monoclinic NiPS₃ (nickel hexathiohypodiphosphate) (space group C2/m), neutral Ni on the S site (Ni_S) (site 2 of 2), 30-atom supercell | rev-vdW-DF2 | calculated gap between filled and empty levels 0.173 eV
luzonite AlGa₃As₄ | PBE | transverse speed of sound in a polycrystal 2.933 km/s | elastic Debye temperature 337.0 K
trigonal Cu₄In₃GaO₈ (space group P3̄m1), neutral missing Cu atom (V_Cu) (site 2 of 2), 48-site supercell, all Δμ = 0 relative to the elemental phases | PBEsol | formation energy 1.2 eV
orthorhombic VCoSi (space group Pnma), (010) slab, 8.8 Å thick | PBEsol | calculated band gap 0.0 eV
tetragonal In₃GaAl₂Sb₆ (space group P4̄m2), neutral missing Al atom (V_Al), 24-site supercell, all Δμ = 0 relative to the elemental phases | PBEsol | formation energy 2.2 eV
orthorhombic BaSrF₄ (space group Pmn2₁) | HSE06@PBE | calculated smallest direct gap 8.898 eV
rhombohedral SnGeSTe (space group R3m), (112̄0) slab, 6.2 Å thick | PBEsol | electron affinity 4.2 eV
tetragonal CaBi₂Pb (space group P4/mmm), Ag substitutional on Pb (Ag_Pb), Ag doping level: 12.5% | PBEsol | density of states within about 0.4 eV of the Fermi level 0.478 states/eV per atom
YVO4 (space group I41/amd), neutral V-on-Y antisite, 36-atom cell | PBE | net spin moment of the cell 2 μB | largest spin moment on one atom 1.821 μB
Ga2PAs (space group C2), neutral As vacancy (site 3 of 3), 36-atom cell | PBE | mean outward shift of the defect site's first shell of neighbours -0.179 Å | largest shift of a host atom 0.193 Å
trigonal LaYO₃ (lanthanum yttriate) (space group P3̄m1) | r2SCAN+D3(BJ)-ATM | volume 15 Å³/atom
tetragonal IrFe₂Ni (space group P4/mmm) | PBE | magnetic moment 1.7 μB/atom